Simulation summary

Cs₃SbTe₃ (space group R3m, #160), temperature: 300
functional: Boltzmann equation in r²SCAN+rVV10
r²SCAN+rVV10 κ_l,avg at T = 300 K: 0.40 W/mK

SrCa₂I₆ (space group P-31m, #162), temperature: 300
functional: Boltzmann equation in r²SCAN+rVV10
r²SCAN+rVV10 κ_l,avg at T = 300 K: 0.66 W/mK